First-principles data

[DFT-HSE06] hawleyite (CdS), point defect Fe_{Cd} (remark: this method missed its lab check on levels): ZPL of the conduction-band-to-defect transition (initial charge state +1) = 1.37 eV, reorganization energy for electron capture by the q = +1 defect = 0.39 eV, mean energy of the phonons coupled to electron capture by a center of charge +1 = 32 meV, lower bound on the electron–phonon coupling strength (Huang–Rhys S) for electron capture at defect charge +1 = 12.1, classical energy barrier to non-radiative electron capture by the defect in charge state +1 = 0.60 eV, emission peak energy for radiative electron capture in charge state +1 = 0.97 eV
[PBE0-D3(BJ)/SMD//B3LYP-D4] the aqueous cleavage of the Si-O bond of Si(OSiH3)2F-OSiH3 (a cluster model of SiO2) by acid hydrolysis with H3O⁺, 3 further explicit waters, etchant at 1 mol/L, associative path (remark: this method missed its lab check; probably too high, as the hydronium must stay beside the bond): reactant-complex free energy at 25 °C, referenced to the free reactants = 36.7 kJ mol⁻¹, ΔG of TS1 for Si-O bond formation at 25 °C with respect to the separate reactants = 79.3 kJ mol⁻¹, ΔG(INT) vs. separated reactants (adduct, 25 °C) = 76.8 kJ mol⁻¹, Gibbs energy change from the separated reactants to transition state 2 (Si–O bond scission accompanied by 2 hydrogen transfers) at 25 °C = 105.6 kJ mol⁻¹, ΔG of the product complex vs. separated reactants (25 °C) = 47.2 kJ mol⁻¹
[scalar-relativistic MP2] an isolated pair of neutral Be and Ga atoms, lowest electronic state found, classical scattering by the repulsive part of the potential, by centre-of-mass energy (remark: not checked against measurements): MTCS at 100 eV = 1.87 Å², MTCS at 300 eV = 0.981 Å², MTCS at 1000 eV = 0.410 Å², MTCS at 3000 eV = 0.160 Å²
[DFT-PBEsol] clean Si(111)-2×2 with adatoms, band of the antisymmetric Si-H stretch of SiH2 bonded to two Si (one mode per cell) at the reacting site after the step Si2H6(g) → Si2H5* + H* (at an adatom and the nearest rest atom (bare Si and bare Si)), in-plane cell area of 1.5 nm² (remark: not checked against measurements; the product may have lower forms; rough, from few k-points): IIR per cell (in-plane, x + y) = 120 km/mol
[B2GP-PLYP-D3(BJ)//ωB97X-D3(BJ)] electron-impact fragmentation of Ge(SiH3)3 gas into the anion Ge(SiH3)2⁻ and the cation SiH3⁺ (remark: not checked against measurements): thermochemical threshold at 0 K = 8.50 eV
[r²SCAN-D4//rev-vdW-DF2] sublimation 1/2 Zn2(C7H12NS2)4(s) → ZnC14H24N2S4(g) (C7H12NS2 has SMILES S=C([S-])N1CCCCCC1), molecular crystal, SG P21/c, 2 f.u./primitive cell (remark: the same calculation in rev-vdW-DF2 missed its lab check on differences between like compounds): energy of sublimation in the static-lattice approximation = 165.1 kJ mol⁻¹, molar enthalpy of sublimation at T = 298 K, taken as the electronic sublimation energy minus 2RT = 160.1 kJ mol⁻¹
[rev-vdW-DF2] CCHCHCCHCC(a) → CHCCHCC(a) + CHC(a) on the molybdenum (110) surface: breaking C–C bond length in the transition state = 1.80 Å, absolute value of the transition-state imaginary frequency, frozen slab = 269 cm⁻¹, net charge on the adsorbate at the saddle point (Bader partitioning) = -3.40 e, ΔZPE‡ (forward) = -0.13 eV
[RPBE ΔSCF on r²SCAN+rVV10 geometries] clean (010)-oriented NiSi surface (Pnma convention, b shorter than a and c), O atom (bonded to H, and to Si of the surface) of intact adsorbed OH, at a coverage of 0.89/nm² (remark: its lab check passed, but had no case like this; the thin slab distorts; the surface is metastable, as it has a lower form): O 1s core-level binding energy relative to EF (calibrated against one experimental peak) = 531.45 eV